compound	system	theory	remark	²H quadrupolar coupling constant (C_Q) [MHz]	asymmetry parameter η of the electric field gradient tensor
non-crystalline In–Ga–Zn oxide with [In]:[Ga]:[Zn] = 2:1:2	H atom (of a hydroxyl; nearest O at 0.991 and 1.72 Å; its O has Ga at 1.96 Å (which has 5 O), In at 2.25 Å (6 O), In at 2.43 Å (5 O)) at interstitial H (charge -1; as a hydroxyl; nearest metals Ga at 2.3 Å, In at 2.4 Å, In at 2.6 Å, Zn at 2.7 Å and In at 2.9 Å)	HSE06 on r2SCAN geometries	such values missed their lab check, which had only other elements; a learned potential made the glass; metals trap two of the electrons, and in HSE06 such forms are almost never as stable as charge +1	0.212	0.11
non-crystalline Ga-Zn oxide of metal composition Ga:Zn = 1:5	H atom (neighbours Zn at 1.66 Å (which has 3 O), Zn at 1.72 Å (2 O), Zn at 2.11 Å (3 O); nearest O at 2.70 and 2.81 Å) at an O vacancy holding two H (charge 0; as two H on metals; the missing O was bonded to 4 Zn; nearest metals Zn at 1.7 Å, Zn at 1.8 Å, Zn at 2.8 Å, Zn at 2.9 Å and Zn at 3.7 Å)	LAK on r2SCAN geometries	such values missed their lab check, which had only other elements; a learned potential made the glass	0.064	0.27
non-crystalline In-Ga oxide of metal composition In:Ga = 1:1	H atom (neighbours In at 1.81 Å (which has 4 O), In at 1.97 Å (4 O); nearest O at 2.69 and 2.74 Å) at an O vacancy holding one H (charge -1; as H on metal; the missing O was bonded to 3 In; nearest metals In at 1.6 Å, In at 2.1 Å, Ga at 3.1 Å, In at 3.5 Å and In at 3.6 Å)	HSE06 on r2SCAN geometries	such values missed their lab check, which had only other elements; a learned potential made the glass; it may ionize in a larger cell; metals trap two of the electrons, and in HSE06 such forms are almost never as stable as charge +1	0.066	0.17
amorphous InGaZnO4 (cooled at 3 K/ps)	H atom (neighbours Ga at 1.59 Å (which has 3 O), Zn at 1.84 Å (4 O); nearest O at 2.49 and 2.59 Å) at an O vacancy holding one H (charge -1; as H on metal; the missing O was bonded to 2 Ga and 2 Zn; nearest metals Zn at 1.3 Å, Zn at 1.6 Å, Ga at 2.3 Å, In at 2.8 Å and Ga at 3.2 Å)	HSE06 on r2SCAN geometries	such values missed their lab check, which had only other elements; a learned potential made the glass; it may ionize in a larger cell; metals trap two of the electrons, and in HSE06 such forms are almost never as stable as charge +1	0.088	0.05
non-crystalline In–Ga–Zn oxide with [In]:[Ga]:[Zn] = 1:3:2	H atom (neighbours Zn at 1.66 Å (which has 3 O), Zn at 1.67 Å (3 O); nearest O at 2.57 and 2.63 Å) at interstitial H (charge -1; as H on metal; nearest metals Zn at 1.7 Å, Zn at 1.7 Å, Ga at 2.8 Å, Ga at 3.0 Å and Ga at 3.4 Å)	HSE06 on r2SCAN geometries	such values missed their lab check, which had only other elements; a learned potential made the glass; usually not the lowest form at this charge	0.077	0.21
non-crystalline In-Zn oxide of metal composition In:Zn = 5:1	H atom (neighbours In at 1.83 Å (which has 4 O), In at 2.31 Å (5 O); nearest O at 2.67 and 2.77 Å) at an O vacancy holding one H (charge +1; as H on metal; the missing O was bonded to 3 In and 1 Zn; nearest metals In at 2.0 Å, Zn at 2.5 Å, In at 2.6 Å, In at 2.8 Å and In at 3.0 Å)	DFT (r2SCAN)	such values missed their lab check, which had only other elements; a learned potential made the glass	0.040	0.48
non-crystalline In–Ga–Zn oxide with [In]:[Ga]:[Zn] = 1:3:6	H atom (neighbours In at 1.73 Å (which has 4 O), Zn at 2.00 Å (4 O); nearest O at 2.29 and 2.77 Å) at an O vacancy holding one H (charge -1; as H on metal; the missing O was bonded to 1 In and 2 Zn; nearest metals Zn at 1.8 Å, In at 2.1 Å, Zn at 2.8 Å, Zn at 2.8 Å and Zn at 3.0 Å)	DFT (r2SCAN)	such values missed their lab check, which had only other elements; a learned potential made the glass; it may ionize in a larger cell; metals trap two of the electrons, and in HSE06 such forms are almost never as stable as charge +1	0.058	0.18
non-crystalline In–Ga–Zn oxide with [In]:[Ga]:[Zn] = 1:1:2	H atom (of a hydroxyl; nearest O at 0.969 and 2.40 Å; its O has Zn at 2.08 Å (which has 5 O), Zn at 2.10 Å (4 O), In at 2.35 Å (3 O)) at interstitial H (charge -1; as a hydroxyl; nearest metals Zn at 2.3 Å, Zn at 2.5 Å, Zn at 2.6 Å, In at 2.9 Å and Zn at 2.9 Å)	HSE06 on r2SCAN geometries	such values missed their lab check, which had only other elements; a learned potential made the glass; it may ionize in a larger cell; metals trap two of the electrons, and in HSE06 such forms are almost never as stable as charge +1; includes a lasting rearrangement of the glass	0.296	0.03
amorphous In-Zn oxide (In:Zn = 1:1)	H atom (neighbours Zn at 1.59 Å (which has 3 O), Zn at 1.78 Å (3 O); nearest O at 2.58 and 2.63 Å) at an O vacancy holding one H (charge -1; as H on metal; the missing O was bonded to 2 In and 1 Zn; nearest metals In at 1.6 Å, In at 1.8 Å, Zn at 2.3 Å, In at 3.2 Å and In at 3.3 Å)	HSE06 on r2SCAN geometries	such values missed their lab check, which had only other elements; a learned potential made the glass; the structure isn't a minimum in HSE06; it may ionize in a larger cell; metals trap two of the electrons, and in HSE06 such forms are almost never as stable as charge +1	0.055	0.61
non-crystalline In–Ga–Zn oxide with [In]:[Ga]:[Zn] = 5:1:3	H atom (neighbours In at 1.88 Å (which has 6 O), In at 1.91 Å (5 O); nearest O at 2.29 and 2.41 Å) at interstitial H (charge -1; as H on metal; nearest metals In at 1.9 Å, In at 1.9 Å, In at 2.5 Å, In at 2.8 Å and Zn at 3.3 Å)	DFT (r2SCAN)	such values missed their lab check, which had only other elements; a learned potential made the glass; usually not the lowest form at this charge	0.043	0.55
non-crystalline In–Ga–Zn oxide with [In]:[Ga]:[Zn] = 3:1:1	H atom (of a hydroxyl; nearest O at 0.991 and 1.68 Å; its O has In at 2.13 Å (which has 6 O), In at 2.35 Å (6 O), In at 2.63 Å (6 O)) at an O vacancy holding two H (charge +2; as one H on metal and a hydroxyl; the missing O was bonded to 3 In; nearest metals In at 1.8 Å, In at 2.5 Å, In at 2.7 Å, Zn at 3.3 Å and In at 3.5 Å)	DFT (r2SCAN)	such values missed their lab check, which had only other elements; a learned potential made the glass	0.211	0.07
non-crystalline In–Ga–Zn oxide with [In]:[Ga]:[Zn] = 10:1:1	H atom (of a hydroxyl; nearest O at 0.983 and 1.83 Å; its O has In at 2.08 Å (which has 5 O), In at 2.21 Å (6 O)) at interstitial H (charge -1; as a hydroxyl; nearest metals In at 2.5 Å, In at 2.8 Å, In at 2.8 Å, Ga at 2.8 Å and Zn at 2.9 Å)	DFT (r2SCAN)	such values missed their lab check, which had only other elements; a learned potential made the glass; it may ionize in a larger cell; metals trap two of the electrons, and in HSE06 such forms are almost never as stable as charge +1; includes a lasting rearrangement of the glass	0.238	0.07
amorphous In2O3	H atom (of a hydroxyl; nearest O at 0.984 and 2.04 Å; its O has In at 2.18 Å (which has 6 O), In at 2.23 Å (5 O), In at 2.36 Å (6 O)) at interstitial H (charge +1; as a hydroxyl; nearest metals In at 2.5 Å, In at 2.6 Å, In at 2.9 Å, In at 3.1 Å and In at 3.3 Å)	DFT (r2SCAN)	such values missed their lab check, which had only other elements; a learned potential made the glass; the structure isn't a minimum in HSE06	0.244	0.08
non-crystalline In–Ga–Zn oxide with [In]:[Ga]:[Zn] = 2:3:1	H atom (neighbours Ga at 1.63 Å (which has 4 O), Zn at 1.70 Å (3 O); nearest O at 2.51 and 2.57 Å) at an O vacancy holding two H (charge 0; as two H on metals; the missing O was bonded to 1 In and 2 Ga; nearest metals Ga at 1.8 Å, In at 2.1 Å, Ga at 2.5 Å, Zn at 3.3 Å and Ga at 3.4 Å)	LAK on r2SCAN geometries	such values missed their lab check, which had only other elements; a learned potential made the glass	0.093	0.09
non-crystalline In-Ga oxide of metal composition In:Ga = 3:1	H atom (of a hydroxyl; nearest O at 0.970 and 2.40 Å; its O has In at 2.08 Å (which has 5 O), In at 2.19 Å (6 O)) at interstitial H (charge +1; as a hydroxyl; nearest metals In at 2.6 Å, In at 2.6 Å, Ga at 2.8 Å, In at 2.8 Å and In at 3.2 Å)	LAK on r2SCAN geometries	such values missed their lab check, which had only other elements; a learned potential made the glass; includes a lasting rearrangement of the glass	0.288	0.02
non-crystalline In–Ga–Zn oxide with [In]:[Ga]:[Zn] = 2:2:1	H atom (of a hydroxyl; nearest O at 0.969 and 2.14 Å; its O has In at 2.12 Å (which has 6 O), In at 2.25 Å (4 O), In at 2.43 Å (6 O)) at interstitial H (charge -1; as a hydroxyl; nearest metals Ga at 2.7 Å, In at 2.7 Å, In at 2.8 Å, In at 2.9 Å and In at 3.1 Å)	LAK on r2SCAN geometries	such values missed their lab check, which had only other elements; a learned potential made the glass; metals trap two of the electrons, and in HSE06 such forms are almost never as stable as charge +1	0.279	0.03
non-crystalline In–Ga–Zn oxide with [In]:[Ga]:[Zn] = 4:2:3	H atom (neighbours Zn at 1.70 Å (which has 3 O), In at 1.98 Å (5 O), In at 2.28 Å (3 O); nearest O at 2.34 and 2.53 Å) at an O vacancy holding one H (charge -1; as H on metal; the missing O was bonded to 2 In and 1 Zn; nearest metals In at 1.7 Å, In at 2.1 Å, Zn at 2.1 Å, In at 3.4 Å and In at 3.5 Å)	LAK on r2SCAN geometries	such values missed their lab check, which had only other elements; a learned potential made the glass; metals trap two of the electrons, and in HSE06 such forms are almost never as stable as charge +1	0.047	0.76
amorphous Ga-Zn oxide (Ga:Zn = 1:2)	H atom (of a hydroxyl; nearest O at 1.008 and 1.64 Å; its O has Ga at 1.89 Å (which has 4 O), Ga at 2.05 Å (5 O)) at interstitial H (charge -1; as a hydroxyl; nearest metals Ga at 2.3 Å, Ga at 2.5 Å, Ga at 2.6 Å, Zn at 3.1 Å and Zn at 3.1 Å)	DFT (r2SCAN)	such values missed their lab check, which had only other elements; a learned potential made the glass; metals trap two of the electrons, and in HSE06 such forms are almost never as stable as charge +1	0.177	0.10
non-crystalline In–Ga–Zn oxide with [In]:[Ga]:[Zn] = 3:1:2	H atom (neighbours In at 1.76 Å (which has 3 O), In at 2.29 Å (5 O); nearest O at 2.50 and 3.04 Å) at an O vacancy holding two H (charge +2; as one H on metal and a hydroxyl; the missing O was bonded to 2 In and 1 Ga; nearest metals In at 2.1 Å, In at 2.4 Å, Ga at 2.4 Å, Ga at 3.2 Å and Zn at 3.5 Å)	DFT (r2SCAN)	such values missed their lab check, which had only other elements; a learned potential made the glass	0.062	0.10
amorphous Ga-Zn oxide (Ga:Zn = 2:1)	H atom (of a hydroxyl; nearest O at 0.984 and 1.91 Å; its O has Ga at 1.85 Å (which has 4 O), Ga at 1.97 Å (4 O)) at interstitial H (charge -1; as a hydroxyl; nearest metals Ga at 2.5 Å, Ga at 2.5 Å, Zn at 2.9 Å, Ga at 3.0 Å and Ga at 3.2 Å)	DFT (r2SCAN)	such values missed their lab check, which had only other elements; a learned potential made the glass; metals trap two of the electrons, and in HSE06 such forms are almost never as stable as charge +1; includes a lasting rearrangement of the glass	0.236	0.09
amorphous In-Ga-Zn oxide (In:Ga:Zn = 1:1:4)	H atom (neighbours Zn at 1.66 Å (which has 3 O), Zn at 1.83 Å (4 O); nearest O at 2.44 and 2.64 Å) at interstitial H (charge -1; as H on metal; nearest metals Zn at 1.7 Å, Zn at 1.8 Å, Zn at 2.4 Å, Zn at 2.6 Å and Zn at 2.6 Å)	HSE06 on r2SCAN geometries	such values missed their lab check, which had only other elements; a learned potential made the glass; usually not the lowest form at this charge; the sign means little, as η is near 1	0.033	0.95
amorphous Ga2O3	H atom (neighbours Ga at 1.56 Å (which has 3 O), Ga at 2.04 Å (3 O); nearest O at 2.55 and 2.56 Å) at an O vacancy holding one H (charge -1; as H on metal; the missing O was bonded to 3 Ga; nearest metals Ga at 1.5 Å, Ga at 1.7 Å, Ga at 2.2 Å, Ga at 2.9 Å and Ga at 3.4 Å)	DFT (r2SCAN)	such values missed their lab check, which had only other elements; a learned potential made the glass; metals trap two of the electrons, and in HSE06 such forms are almost never as stable as charge +1; includes a lasting rearrangement of the glass	0.080	0.17
non-crystalline In–Ga–Zn oxide with [In]:[Ga]:[Zn] = 1:2:1	H atom (neighbours Ga at 1.65 Å (which has 4 O), In at 2.13 Å (5 O), In at 2.44 Å (5 O); nearest O at 2.39 and 2.41 Å) at interstitial H (charge -1; as H on metal; nearest metals Ga at 1.7 Å, In at 2.1 Å, In at 2.4 Å, Zn at 2.8 Å and In at 3.0 Å)	HSE06 on r2SCAN geometries	such values missed their lab check, which had only other elements; a learned potential made the glass; usually not the lowest form at this charge; includes a lasting rearrangement of the glass	0.042	0.84
non-crystalline In–Ga–Zn oxide with [In]:[Ga]:[Zn] = 4:1:1	H atom (neighbours Zn at 1.64 Å (which has 3 O), In at 1.95 Å (5 O); nearest O at 2.35 and 2.77 Å) at an O vacancy holding one H (charge -1; as H on metal; the missing O was bonded to 3 In and 1 Zn; nearest metals Ga at 1.7 Å, In at 1.7 Å, In at 2.5 Å, In at 2.9 Å and Zn at 3.2 Å)	LAK on r2SCAN geometries	such values missed their lab check, which had only other elements; a learned potential made the glass; metals trap two of the electrons, and in HSE06 such forms are almost never as stable as charge +1	0.069	0.18
non-crystalline In-Zn oxide of metal composition In:Zn = 1:5	H atom (of a hydroxyl; nearest O at 0.968 and 2.65 Å; its O has Zn at 1.98 Å (which has 4 O), Zn at 2.00 Å (4 O), Zn at 2.13 Å (4 O)) at interstitial H (charge +1; as a hydroxyl; nearest metals Zn at 2.5 Å, Zn at 2.5 Å, Zn at 2.6 Å, Zn at 2.7 Å and Zn at 2.8 Å)	HSE06 on r2SCAN geometries	such values missed their lab check, which had only other elements; a learned potential made the glass; includes a lasting rearrangement of the glass	0.301	0.02
amorphous In-Ga-Zn oxide (In:Ga:Zn = 5:1:6)	H atom (neighbours In at 1.85 Å (which has 4 O), In at 2.13 Å (5 O); nearest O at 2.52 and 2.56 Å) at an O vacancy holding two H (charge 0; as two H on metals; the missing O was bonded to 1 In, 1 Ga and 1 Zn; nearest metals Zn at 1.9 Å, Ga at 1.9 Å, In at 2.3 Å, Zn at 3.4 Å and Zn at 3.5 Å)	HSE06 on r2SCAN geometries	such values missed their lab check, which had only other elements; a learned potential made the glass	0.055	0.16